Simulation summary

According to HSE12s, Ga$_3$Al$_2$As$_4$Sb (010) (Cm) (4.1 Å film) has an ionization energy of 5.75 eV.
According to vdW-DF3-opt2, SnZnTe$_2$ (Pmmn) (remark: doubtful) has a density of states within about 0.4 eV of the Fermi level of 0.138 states/eV per atom.
According to vdW-DF, gallium incorporated on the tin sublattice in Fe$_2$MnSnN (P4/mmm) (12.5% Ga) has a net spin moment of the cell of 32.34 μB and a largest spin moment on one atom of 1.990 μB.
At the SOGGA level, a neutral vacancy on the manganese sublattice (8-fold site) in Mn$_3$Al$_4$ (I4/mmm) (35-atom cell, Al-rich) (remark: doubtful: it includes the strain energy of another functional's geometry) shows a formation energy of 0.47 eV.
At the PBEsol level, LaCuRhGe$_2$ (I$\bar{4}$m2) shows a lowest optical phonon at the zone centre (negative if imaginary) of 53.08 cm⁻¹.
According to HSE06, a neutral vacancy on the boron sublattice in Sc$_2$Rh$_6$B (Fm$\bar{3}$m) (36-atom cell) has a density of states within about 0.4 eV of the Fermi level of 0.547 states/eV per atom.
At the PBEsol level, the (100) surface of K2PdS2 (Pbam) (10.2 Å film) shows an electron affinity of 3.53 eV.
According to r²SCAN, the neutral strontium self-interstitial in Sr$_2$AuAl$_7$ (P4mm) (40-atom cell, from the pure elements) has a formation energy of 3.67 eV.
According to PBEsol, NaBeSb (11$\bar{2}$0) (P6$_3$/mmc) (4.1 Å film) has a surface energy of 0.71 J/m2.
At the PBEsol+D3(BJ) level, a nanosheet of LiO$_2$Cl (P4$_2$/ncm) (2 layers) shows a mean electron effective mass of 0.90 m_e.
According to r2SCAN+D3(BJ), tellurium incorporated on the selenium sublattice (next to 3 Mo) in NbMo$_3$S$_4$Se$_4$ (Pmm2) (1 in 8) has a lattice constant a of 3.294 Å, a lattice constant b of 12.65 Å, a lattice constant c of 5.698 Å, a mean distance from the doped site to its 3 nearest neighbours of 2.704 Å and a change in volume per atom of 1.668 %.
At the PBEsol level, zinc incorporated on the copper sublattice (site 3 of 3) in Co$_3$Cu (P3m1) (16.7% Zn) shows a lattice constant a of 2.467 Å, a lattice constant c of 24.27 Å, a mean distance from the doped site to its 12 nearest neighbours of 2.519 Å and a change in volume per atom of 0.552 %.
At the BEEF-vdW level, Ir$_3$Co$_4$ (Imm2) (remark: not the ground state) shows a net magnetic moment of 0.81 μB/atom.
According to optB88-vdW, C54-titanium disilicide (110) (6.2 Å film) has a work function of 5.08 eV. Experimentally, TiSi2 (Fddd) has a work function of 3.95 eV.
At the TM level, TiTa2Mo6 (P-31m) shows a density of states within about 0.4 eV of the Fermi level of 0.700 states/eV per atom.
According to DSH, In3Al4N7 (Imm2) has a computed widest gap near the Fermi level of 2.367 eV and a computed gap between filled and empty levels of 2.367 eV.